Computed values

| compound | symmetry | system | experiment | method | remark | result |
|---|---|---|---|---|---|---|
| MgCu2Se2 | R-3m | - | - | r2SCAN | - | electron effective mass 0.09 m_e |
| ZnBeO₂ | I4̄2d, #122 | - | - | SevenNet-l3i5 (machine-learned potential) | - | volume 9.3 Å³/atom |
| α-ZrSi | Pnma | - | resistivity = 49.4 μΩ cm (B27) | r2SCAN | - | resistivity at 300 K 19.8 μΩ cm |
| NbLaSr₂O₆ | C2/m, #12 | - | - | r2SCAN+D3(BJ) | - | volume 15.0 Å³/atom |
| Li₃SbSe₂S₂ | Fmm2, #42 | - | - | vdW-DF3-opt2 | - | volume 23.2 Å³/atom |
| LaZnGe | Imma | - | - | r2SCAN | - | resistivity at 300 K 63.2 μΩ cm |
| Sc₂Sr₃O₅S | P4/mmm, #123 | +1.5% biaxial strain parallel to (001) | - | PBEsol | - | energy relative to the unstrained cell 5.149 meV/atom; mean in-plane stress, positive in tension 3.415 GPa |
| orthorhombic Sb2Se3 | Pnma | +2% uniaxial strain along [001] | - | LDA | - | energy relative to the unstrained cell 1.457 meV/atom; uniaxial stress, positive in tension 0.938 GPa |
| Bi₂Ba₂O₅ | P2₁/c, #14 | - | - | HSE06 | - | formation energy -1.90 eV/atom |
| In2Al3AsBi4 | R3m | on the lattice of In2Al3AsSb4 | - | PBEsol | without LO-TO splitting | highest zone-center phonon 319 cm-1 |
| SnLu₄C₂Sb | P6̄m2, #187 | - | - | PBEsol | - | volume 19.7 Å³/atom |
| Cs2SnCl4Br2 | C2/m | - | - | r2SCAN+D3(BJ) | - | lowest optical phonon at the zone centre (negative if imaginary) 38.03 cm⁻¹; mean electronic relative permittivity 3.025; long-wavelength refractive index (mean over directions) 1.739 |
| CdCu₂GeSe₃Te | Cm, #8 | - | - | HSE06 | - | computed band gap 0.81 eV |
| TaSrF₇ | P2₁/m, #11 | - | - | r2SCAN | - | static dielectric constant 8.3 |
| SnIn₂Cu₂ | P3̄m1, #164 | using the Rh₂In₂Sn cell parameters | - | LDA | - | density of states within about 0.2 eV of the Fermi level 0.338 states/eV per atom |
| ZnCa₂BaO₄ | Cmmm, #65 | - | - | evGW@r2SCAN | - | computed band gap 4.44 eV |
| CdMgRb₂F₆ | Fm3̄m, #225 | - | - | HLE17 | - | computed band gap 6.89 eV |
| In3SbTe2 | Immm | at 1 GPa | - | vdW-DF2 | - | volume 33.5 Å³/atom |
| Ga2TeSH2 | P1 | - | - | HSE06+D3(BJ) | doubtful: the cell is unstable against strain in DFT | bulk modulus 19 GPa |
| AlAgZr | P6̄m2, #187 | +1.5% [0001] uniaxial strain | - | PBEsol | without LO-TO splitting | highest zone-center phonon 316 cm-1 |
| rutile GeO2 | P42/mnm | +6.75% shear strain between [001] and [110] | - | r2SCAN | - | lowest optical phonon at the zone centre (negative if imaginary) 163.0 cm⁻¹ |
| AlPbCsCl₆ | P312, #149 | - | - | HSE06+BSE | - | binding energy of the lowest direct exciton 1.171 eV; energy of the lowest bright exciton 3.995 eV; refractive index at 589 nm with excitons 1.885 |
| VSr₃O₄ | P2/c, #13 | - | - | PBEsol+U | - | largest spin moment on one atom 2.753 μB |
| B2NP | P-4m2 | - | - | LDA | - | transverse speed of sound in a polycrystal 8.253 km/s; elastic Debye temperature 1326 K |